Calculated properties

Within r²SCAN, Ag5Au2Ga2 in C2/m is found to have an electrons per atom (filled shells, Ag 4d) of 9.8, a band centre from the Fermi level (filled shells, Ag 4d) of -4.86 eV, an electrons per atom (filled shells, Au 5d) of 9.7, a band centre from the Fermi level (filled shells, Au 5d) of -4.71 eV, an electrons per atom (filled shells, Ga 4s) of 1.4 and a band centre from the Fermi level (filled shells, Ga 4s) of -6.66 eV.
Sr3Ga2Si4 in C2/m was studied in r²SCAN, where its electrons per atom (filled shells, Ga 4s) equals 1.1, its band centre from the Fermi level (filled shells, Ga 4s) equals -7.15 eV, its electrons per atom (filled shells, Ga 4p) equals 2.3, its band centre from the Fermi level (filled shells, Ga 4p) equals -3.94 eV, its electrons per atom (filled shells, Si 3p) equals 3.4 and its band centre from the Fermi level (filled shells, Si 3p) equals -2.68 eV.
SrIn5Ga in P4/mmm was studied in r²SCAN, where its electrons per atom (filled shells, Ga 4p) equals 2.2 and its band centre from the Fermi level (filled shells, Ga 4p) equals -3.98 eV.
Within r²SCAN+rVV10, LaAgTe2 in P21/c is found to have an electrons per atom (filled shells, Ag 4d) of 9.9, a band centre from the valence band top (filled shells, Ag 4d) of -4.44 eV, an electrons per atom (filled shells, La 5d) of 1.9, an electrons per atom (filled shells, La 4f) of 0.2, a band centre from the valence band top (filled shells, La 4f) of -1.43 eV and an electrons per atom (filled shells, Te 5s) of 1.7.
NaZnFe2(PO4)3 in P2_12_12_1 was studied in r²SCAN+U, where its electrons per atom (filled shells, Zn 3d) equals 9.9, its band centre from the valence band top (filled shells, Zn 3d) equals -3.80 eV, its electrons per atom (filled shells, Fe 3d) equals 5.6, its band centre from the valence band top (filled shells, Fe 3d) equals -5.57 eV, its electrons per atom (filled shells, P 3p) equals 1.0 and its band centre from the valence band top (filled shells, P 3p) equals -5.03 eV.
Ba2Ce3O8 in C2/m was studied in r²SCAN, where its electrons per atom (filled shells, Ba 5p) equals 5.9, its band centre from the valence band top (filled shells, Ba 5p) equals -10.12 eV, its electrons per atom (filled shells, Ce 5d) equals 1.4, its band centre from the valence band top (filled shells, Ce 5d) equals -1.80 eV, its electrons per atom (filled shells, Ce 4f) equals 0.9 and its band centre from the valence band top (filled shells, Ce 4f) equals -0.61 eV.
La3Ta2N5Se2 in I4/mmm was studied in r²SCAN, where its electrons per atom (filled shells, La 5d) equals 1.4, its band centre from the valence band top (filled shells, La 5d) equals -2.93 eV, its electrons per atom (filled shells, La 4f) equals 0.2, its band centre from the valence band top (filled shells, La 4f) equals -1.75 eV, its electrons per atom (filled shells, Ta 5d) equals 2.6 and its band centre from the valence band top (filled shells, Ta 5d) equals -4.11 eV.
Within r²SCAN+rVV10, K2PbNpS4 in P2/m is found to have an electrons per atom (filled shells, Np 5f) of 3.9, a band centre from the valence band top (filled shells, Np 5f) of -0.96 eV, an electrons per atom (filled shells, S 3p) of 4.8 and a band centre from the valence band top (filled shells, S 3p) of -2.13 eV.
Na3Ce2PuTe6 in C2/m was studied in r²SCAN+rVV10, where its electrons per atom (filled shells, Ce 5d) equals 1.8, its electrons per atom (filled shells, Ce 4f) equals 1.2, its band centre from the valence band top (filled shells, Ce 4f) equals -0.22 eV, its electrons per atom (filled shells, Pu 6d) equals 2.1, its electrons per atom (filled shells, Pu 5f) equals 5.3 and its band centre from the valence band top (filled shells, Pu 5f) equals -1.08 eV.
Within r²SCAN, FeCrGeSe4 in P4_122 is found to have an electrons per atom (filled shells, Fe 3d) of 6.4, a band centre from the Fermi level (filled shells, Fe 3d) of -3.31 eV, an electrons per atom (filled shells, Cr 3d) of 4.7, a band centre from the Fermi level (filled shells, Cr 3d) of -2.87 eV, an electrons per atom (filled shells, Ge 4s) of 1.6 and a band centre from the Fermi level (filled shells, Ge 4s) of -8.08 eV.
C12H10Cl2NNaO5 in P-1 was studied in r²SCAN+rVV10, where its electrons per atom (filled shells, C 2p) equals 2.4, its band centre from the valence band top (filled shells, C 2p) equals -5.88 eV, its electrons per atom (filled shells, O 2p) equals 4.7, its band centre from the valence band top (filled shells, O 2p) equals -4.27 eV, its electrons per atom (filled shells, N 2p) equals 2.7 and its band centre from the valence band top (filled shells, N 2p) equals -6.81 eV.
Within r²SCAN, Y6Ni2In in Immm is found to have an electrons per atom (filled shells, In 5p) of 2.6 and a band centre from the Fermi level (filled shells, In 5p) of -1.72 eV.
Within r²SCAN+U, pyrochlore iron(III) fluoride is found to have an electrons per atom (filled shells, Fe 3d) of 5.5, a band centre from the valence band top (filled shells, Fe 3d) of -5.17 eV, an electrons per atom (filled shells, F 2p) of 5.7 and a band centre from the valence band top (filled shells, F 2p) of -2.34 eV.
Within r²SCAN+rVV10, C16H13N3S in P-1 is found to have an electrons per atom (filled shells, C 2p) of 2.7, a band centre from the valence band top (filled shells, C 2p) of -5.03 eV, an electrons per atom (filled shells, H 1s) of 0.6, a band centre from the valence band top (filled shells, H 1s) of -5.73 eV, an electrons per atom (filled shells, N 2p) of 3.7 and a band centre from the valence band top (filled shells, N 2p) of -4.27 eV.
Within r²SCAN, Ca5Au6Si4 in Cm is found to have an electrons per atom (filled shells, Au 5d) of 9.7, a band centre from the Fermi level (filled shells, Au 5d) of -5.12 eV, an electrons per atom (filled shells, Si 3p) of 3.5 and a band centre from the Fermi level (filled shells, Si 3p) of -3.24 eV.
Within r²SCAN, CaY2Ga6 in P6/mmm is found to have an electrons per atom (filled shells, Y 4d) of 1.9, a band centre from the Fermi level (filled shells, Y 4d) of -1.99 eV, an electrons per atom (filled shells, Ga 4s) of 1.0, a band centre from the Fermi level (filled shells, Ga 4s) of -7.09 eV, an electrons per atom (filled shells, Ga 4p) of 2.5 and a band centre from the Fermi level (filled shells, Ga 4p) of -2.70 eV.
Within r²SCAN, CuIn3Ga3Ge2 in P-62m is found to have an electrons per atom (filled shells, Cu 3d) of 9.7, a band centre from the Fermi level (filled shells, Cu 3d) of -3.65 eV, an electrons per atom (filled shells, In 5s) of 1.3, a band centre from the Fermi level (filled shells, In 5s) of -4.47 eV, an electrons per atom (filled shells, In 5p) of 1.6 and a band centre from the Fermi level (filled shells, In 5p) of -4.45 eV.
Within r²SCAN, CaAl2SiO6 in C2 is found to have an electrons per atom (filled shells, Al 3p) of 0.7, a band centre from the valence band top (filled shells, Al 3p) of -3.91 eV, an electrons per atom (filled shells, Si 3p) of 0.9, a band centre from the valence band top (filled shells, Si 3p) of -4.78 eV, an electrons per atom (filled shells, O 2p) of 5.2 and a band centre from the valence band top (filled shells, O 2p) of -2.78 eV.
Within r²SCAN, La3RuC4 in C2/m is found to have an electrons per atom (filled shells, La 5d) of 1.9, a band centre from the Fermi level (filled shells, La 5d) of -2.63 eV, an electrons per atom (filled shells, La 4f) of 0.2, a band centre from the Fermi level (filled shells, La 4f) of -2.03 eV, an electrons per atom (filled shells, Ru 4d) of 7.2 and a band centre from the Fermi level (filled shells, Ru 4d) of -2.17 eV.
Within r²SCAN, Rh4CuAl3 in Pmmm is found to have an electrons per atom (filled shells, Rh 4d) of 8.5, a band centre from the Fermi level (filled shells, Rh 4d) of -2.83 eV, an electrons per atom (filled shells, Cu 3d) of 9.7, a band centre from the Fermi level (filled shells, Cu 3d) of -2.45 eV, an electrons per atom (filled shells, Al 3p) of 2.0 and a band centre from the Fermi level (filled shells, Al 3p) of -4.23 eV.
Ru2MoGa in Fm-3m was studied in r²SCAN, where its electrons per atom (filled shells, Ga 4p) equals 2.2 and its band centre from the Fermi level (filled shells, Ga 4p) equals -4.51 eV.
Within r²SCAN, SrGaO(BO3) in Pccn is found to have an electrons per atom (filled shells, O 2p) of 5.0 and a band centre from the valence band top (filled shells, O 2p) of -2.06 eV.
Rb2AuBrF8 in Immm was studied in r²SCAN, where its electrons per atom (filled shells, Rb 4p) equals 6.0, its band centre from the valence band top (filled shells, Rb 4p) equals -8.12 eV, its electrons per atom (filled shells, Au 5d) equals 8.6, its band centre from the valence band top (filled shells, Au 5d) equals -3.10 eV, its electrons per atom (filled shells, Br 4p) equals 3.3 and its band centre from the valence band top (filled shells, Br 4p) equals -3.90 eV.
Within r²SCAN+rVV10, Ta2SeS3 in P-6m2 is found to have an electrons per atom (filled shells, Ta 5d) of 3.8, an electrons per atom (filled shells, Se 4p) of 4.3, a band centre from the Fermi level (filled shells, Se 4p) of -3.09 eV, an electrons per atom (filled shells, S 3p) of 4.4 and a band centre from the Fermi level (filled shells, S 3p) of -3.38 eV.
K2(H3PO4)(SeO4) in Pc was studied in r²SCAN, where its electrons per atom (filled shells, K 3p) equals 6.0, its band centre from the valence band top (filled shells, K 3p) equals -10.50 eV, its electrons per atom (filled shells, H 1s) equals 0.4, its band centre from the valence band top (filled shells, H 1s) equals -7.49 eV, its electrons per atom (filled shells, P 3p) equals 1.1 and its band centre from the valence band top (filled shells, P 3p) equals -5.38 eV.
Within r²SCAN+rVV10, AgNbBr6 in R-3 is found to have an electrons per atom (filled shells, Ag 4d) of 9.9, a band centre from the valence band top (filled shells, Ag 4d) of -2.38 eV, an electrons per atom (filled shells, Nb 4d) of 3.6, an electrons per atom (filled shells, Br 4p) of 5.3 and a band centre from the valence band top (filled shells, Br 4p) of -2.22 eV.
Within r²SCAN, BaSrPdAu in F-43m is found to have an electrons per atom (filled shells, Ba 5p) of 6.0, a band centre from the Fermi level (filled shells, Ba 5p) of -13.96 eV, an electrons per atom (filled shells, Pd 4d) of 9.7, a band centre from the Fermi level (filled shells, Pd 4d) of -2.53 eV, an electrons per atom (filled shells, Au 5d) of 9.8 and a band centre from the Fermi level (filled shells, Au 5d) of -4.71 eV.
ScRh3Sn2 in P-3m1 was studied in r²SCAN, where its electrons per atom (filled shells, Sn 5p) equals 2.7 and its band centre from the Fermi level (filled shells, Sn 5p) equals -4.14 eV.
Within r²SCAN, Y2Nb4Al3C3 in C2/c is found to have an electrons per atom (filled shells, Y 4d) of 2.0, a band centre from the Fermi level (filled shells, Y 4d) of -2.58 eV, an electrons per atom (filled shells, Nb 4d) of 4.1, a band centre from the Fermi level (filled shells, Nb 4d) of -2.94 eV, an electrons per atom (filled shells, Al 3p) of 2.3 and a band centre from the Fermi level (filled shells, Al 3p) of -2.81 eV.
α-Bi2O2(SeO3) was studied in r²SCAN+rVV10, where its electrons per atom (filled shells, Bi 6s) equals 1.8, its band centre from the valence band top (filled shells, Bi 6s) equals -7.87 eV, its electrons per atom (filled shells, Bi 6p) equals 1.3, its band centre from the valence band top (filled shells, Bi 6p) equals -3.51 eV, its electrons per atom (filled shells, Se 4p) equals 2.1 and its band centre from the valence band top (filled shells, Se 4p) equals -4.92 eV.
AcGeMoO6 in P312 was studied in r²SCAN+U, where its electrons per atom (filled shells, Ge 4p) equals 0.9, its band centre from the valence band top (filled shells, Ge 4p) equals -5.73 eV, its electrons per atom (filled shells, Mo 4d) equals 3.4, its band centre from the valence band top (filled shells, Mo 4d) equals -4.64 eV, its electrons per atom (filled shells, O 2p) equals 4.8 and its band centre from the valence band top (filled shells, O 2p) equals -3.63 eV.
Y12Cu6Sn in Im-3 was studied in r²SCAN, where its electrons per atom (filled shells, Sn 5p) equals 3.4 and its band centre from the Fermi level (filled shells, Sn 5p) equals -2.37 eV.